α-Al2O3 (R-3c), Mg on Al's site next to N on O's site, charge 0, spin 1, about C1 symmetry, nucleus: Al with 5 O at 1.80 to 1.94 Å and 1 N at 2.25 Å, 2.25 Å from the atom with the most spin / r2SCAN on HSE06 geometries / ²⁷Al quadrupolar coupling constant 3.91 MHz / ∫(ρ↑ − ρ↓) dV over the atom's Voronoi cell 0.013 electrons
aluminum nitride (AlN), complex of a C-for-N substitution and a Sc-for-Al substitution, charge 0, spin 1/2, about C3v symmetry, nucleus: Al with 4 N at 1.88 to 1.89 Å, 4.24 Å from the atom with the most spin, mean of 6 alike / PBEsol on HSE06 geometries / ²⁷Al quadrupolar coupling constant 1.36 MHz / ∫(ρ↑ − ρ↓) dV over the atom's Voronoi cell 0.003 electrons